Simulation summary

Within rMS-RPBEl, Zn2Cd4S3Te3 [P1] is found to have a calculated largest spacing between adjacent energy levels near the Fermi level of 0.400 eV and a calculated HOMO-LUMO gap of 0.400 eV.
a (110)-oriented V5Ti surface [C2/m] (14.5 Å slab) was studied in HSE (remark: doubtful: it includes the strain energy of another functional's geometry), where its surface formation energy equals 2.40 J/m^2.
Sc2Pd8Zn2InGa3 [Immm] was studied in optB88-vdW, where its density of states within about 0.4 eV of the Fermi energy equals 0.375 states/eV per atom.
a (10-10)-oriented Al2Ga3Y surface [P-3m1] (15.7 Å slab) was studied in MS0, where its work function Φ equals 4.17 eV.
Within HSE, a (110)-oriented Co2RhSc3 surface [P4/mmm] (8.8 Å slab) is found to have a calculated bandgap of 0.00 eV.
Au at the Ru position (Au_Ru) (site 2 of 3) in Al6NiRu5 [P4/mmm] (sublattice concentration 1/20) was studied in HSEsol, where its density of states within about 0.4 eV of the Fermi energy equals 0.409 states/eV per atom.
Within HSE, Mn2FeCa4C5 [C2/m] (remark: doubtful) is found to have a V/N of 17.7 Å³ per atom.
a (100)-oriented GaPt2Sc2 surface [Immm] (6.3 Å slab) was studied in GGA-PBEsol, where its surface formation energy equals 1.68 J/m^2.